DFT results

cobalt adatom on titanium (0001) | transition-state theory on r2SCAN+rVV10 with PBEsol's prefactor (remark: this method missed its lab check on barriers; functionals disagree on its spin; only a scale, as the barrier is under 3 kT) | jump rate per path along the easiest diffusion direction at 250 °C 1.8e+11 s⁻¹ | jump rate per path along the easiest diffusion direction at 400 °C 3.4e+11 s⁻¹
4H-SiC, complex of substitutional arsenic on the silicon site and an interstitial hydrogen atom, 4H polytype, charge +1, spin 1/2, on the quasi-cubic site of Si, about Cs symmetry, nucleus: Si with 4 C at 1.87 to 1.89 Å, 3.04 Å from the atom with the most spin, mean of 2 alike | DD-PBE0 on HSE06 geometries (remark: this charge is never the stable one) | integrated spin magnetization in the atom's Voronoi volume 0.019 electrons
amorphous InGaZnO4 (cooled at 270 K/ps), O atom (neighbours Ga at 1.79 Å (which has 4 O), Ga at 1.82 Å (4 O), In at 2.55 Å (4 O); 2.3 Å from the defect) at an O vacancy (charge 0; the missing O was bonded to 2 In and 1 Ga; nearest metals In at 1.0 Å, In at 2.2 Å, Ga at 2.9 Å, Ga at 3.4 Å and Zn at 3.7 Å) | LAK ΔSCF on r2SCAN geometries (remark: not checked against measurements; a learned potential made the glass; the structure isn't a minimum in HSE06) | core-electron binding energy shift ΔCEBE of O 1s from the O mean in the defect-free film -0.07 eV
C (Fd-3m), N on C's site, neutral, 1 unpaired electron | PBEsol (partly with r2SCAN force constants) + T-matrix and Boltzmann transport (remark: the same calculation in r2SCAN missed its lab check; leaves out scattering by the defect's spin or reorientation; from a small supercell, whose images affect the defect strongly) | lattice thermal conductivity at 300 K for a defect concentration of 1 × 10¹⁷ cm⁻³ 2310 W/m-K | lattice thermal conductivity (LTC) with 1 × 10^18 defects/cm^3 at T = 300 K 2270 W/m-K | phonon thermal conductivity at 300 K and a defect density of 1 × 10¹⁹ cm⁻³ 1970 W/m-K | lattice thermal conductivity at 300 K for a defect concentration of 1 × 10²⁰ cm⁻³ 1130 W/m-K | phonon thermal conductivity at 300 K and a defect density of 1 × 10²¹ cm⁻³ 478 W/m-K
amorphous In-Ga-Zn oxide (In:Ga:Zn = 1:3:6), O atom (bonded to 1 In and 2 Zn; 3.28 Å from the defect) at an O vacancy holding one H (charge +1; as H on metal; the missing O was bonded to 1 In, 2 Ga and 1 Zn; nearest metals Ga at 1.8 Å, Zn at 1.9 Å, In at 2.6 Å, Ga at 2.9 Å and Ga at 3.3 Å) | r2SCAN (remark: such values missed their lab check; a learned potential made the glass; includes a lasting rearrangement of the glass; the sign means little, as η is near 1) | ¹⁷O NMR quadrupolar coupling parameter C_Q -4.37 MHz | η (EFG) 0.97
am-Ga2O3, O atom (neighbours Ga at 1.77 Å (which has 4 O), Ga at 1.94 Å (3 O), Ga at 1.95 Å (6 O); 3.23 Å from the defect) at an O vacancy (charge 0; the missing O was bonded to 3 Ga; nearest metals Ga at 1.7 Å, Ga at 1.9 Å, Ga at 3.1 Å, Ga at 3.2 Å and Ga at 3.7 Å), broadening width 1 eV, energies corrected to reproduce the experimental peak in ZnO | r2SCAN with a full core hole (remark: such values missed their lab check; a learned potential made the glass; includes a lasting rearrangement of the glass) | X-ray absorption onset E_onset at the O K edge (0.25 Mb criterion) 532.61 eV | normalized first moment of the O K-edge XAS spectrum over 528–548 eV 539.15 eV | O K-edge XAS peak position (1st of 3 peaks) 535.3 eV | energy of the 2nd of 3 peaks in the O K-edge XANES 537.9 eV | O K-edge XANES peak position (peak 3 of 3) 545.9 eV
reaction RhCp(CO)2* → Rh(CO)2* + (Cp)* on Rh(111) | r2SCAN+rVV10//rev-vdW-DF2 (remark: this method puts whole depositions too far uphill; the slab's lower magnetic state isn't used) | ΔEr (each adsorbed species calculated separately) -1.05 eV
Ag (Fm-3m), H–vacancy complex | RPBE on rescaled r2SCAN geometries (remark: not checked against measurements) | log10 of the vacancy-to-host-atom ratio at which half of the hydrogen is trapped at 100 °C -3.2 | log10 of the vacancy-to-host-atom ratio at which half of the hydrogen is trapped at 400 °C -2.0 | log10 of the vacancy-to-host-atom ratio at which half of the hydrogen is trapped at 800 °C -1.5
scission of surface-bound Mo(PF2)2(PF3) into surface-bound Mo(PF2)2 and PF3 on Mo(110) | RPBE//rev-vdW-DF2 (remark: a ligand is bound by another atom than usual; the saddle is mainly another motion than the bond's breaking; a reactant or product has no intact minimum; further bonds break past the saddle) | barrier height from the adsorbed reactant to the transition state 0.06 eV
an isolated pair of neutral Ta and Au atoms, lowest electronic state found, relative to the separate atoms | scalar-relativistic r2SCAN (remark: not checked against measurements; lacks spin-orbit coupling, which matters here) | interatomic potential at 1.8 Å 4.981 eV | interatomic potential at 2 Å -0.231 eV | interatomic potential at 2.2 Å -2.327 eV
interstitial C at the Σ3 (111)[1-10] symmetric tilt grain boundary in CsCl-type NiAl, most stable interstitial site, one solute atom per 0.57 nm² | r2SCAN (remark: not checked against measurements) | energy change on segregation from an interstitial site in bulk NiAl (negative if energetically favourable) -1.32 eV
interstitial metal atom, Ca, in a-SiN:H with hydrogen concentration of 20 at.%, most stable site in each amorphous cell, cell-averaged | r2SCAN (remark: not checked against measurements; the glass is a bond-switching model; the guest binds to a flaw of the glass in some cells; a charge between them is left out, as it didn't stay on the guest) | (2+/0) thermodynamic transition level above the valence band edge 1.68 eV